Within SevenNet-l3i5 (machine-learned potential), CdBi4Sb4Se [R3m] is found to have a volume per atom of 41.5 Å^3/atom.
Within r²SCAN+rVV10, ZrSeTe [C2/m] (+0.8% uniaxial strain along [100]) is found to have a lattice constant a of 14.62 Å, a b of 3.891 Å, a lattice parameter c of 6.738 Å, a crystallographic density Dx of 5.740 g/cm³, an average nearest-neighbor distance of 2.756 Å and a minimum first-shell coordination distance d_min of Se of 2.679 Å.
Within HSE, MgCd2Zn2O5 [R3m] (+2% biaxial strain in the (10-10) plane) is found to have a minimum optical phonon frequency ω_min at the Γ point (imaginary modes negative) of 38.50 cm-1.
Within PET-OMAD-S+D3(BJ) (machine-learned potential), monoclinic CaZn3W4O16 [P2] is found to have a minimum optical phonon frequency ω_min at the Γ point (imaginary modes negative) of 63.30 cm-1.